{"formula": "rhombohedral NaLuS2 (sodium lutetium sulfide)", "sg": "R-3m", "xc": "DFT-PBE", "lowest optical phonon frequency at Γ (imaginary shown as negative) [1/cm]": 112.8, "ε_∞ (isotropic average)": 5.231, "directionally averaged long-wavelength refractive index": 2.287, "Δn (n_e − n_o)": -0.320}
{"formula": "trigonal Ga3AlAsSb3", "sg": "P3m1", "xc": "MACE-MPA-0 (machine-learned potential)", "lowest optical phonon frequency at Γ (imaginary shown as negative) [1/cm]": 39.43}
{"formula": "monoclinic KH2PO3S", "sg": "Cm", "case": "+1% biaxial strain in the (010) plane", "xc": "DFT-PBEsol", "lowest optical phonon frequency at Γ (imaginary shown as negative) [1/cm]": 78.89, "ε_∞ (isotropic average)": 2.772, "directionally averaged long-wavelength refractive index": 1.665}
{"formula": "trigonal WMo7N8", "sg": "P3m1", "xc": "PET-OMat-S (machine-learned potential)", "lowest optical phonon frequency at Γ (imaginary shown as negative) [1/cm]": -72.74}
{"formula": "Pb2ZrTiO6", "sg": "Cm", "xc": "SevenNet-l3i5 (machine-learned potential)", "lowest optical phonon frequency at Γ (imaginary shown as negative) [1/cm]": 22.86}
{"formula": "rutile tin dioxide", "sg": "P4_2/mnm", "case": "+3% uniaxial strain along [001]", "xc": "MACE-MPA-0 (machine-learned potential)", "lowest optical phonon frequency at Γ (imaginary shown as negative) [1/cm]": 117.0}
{"formula": "BiSbSe3", "case": "isolated sheet, +1% biaxial strain in its plane", "xc": "MACE-MPA-0 (machine-learned potential)", "lowest optical phonon frequency at Γ (imaginary shown as negative) [1/cm]": 43.96}
{"formula": "Cs2ThF6", "sg": "P-62m", "xc": "DFT-r2SCAN", "lowest optical phonon frequency at Γ (imaginary shown as negative) [1/cm]": 41.56, "ε_∞ (isotropic average)": 2.413, "directionally averaged long-wavelength refractive index": 1.554, "Δn (n_e − n_o)": 0.024, "experiment": "Cs2ThF6 (phase not stated): refractive index 1.506 (at 589 nm, greatest principal value)"}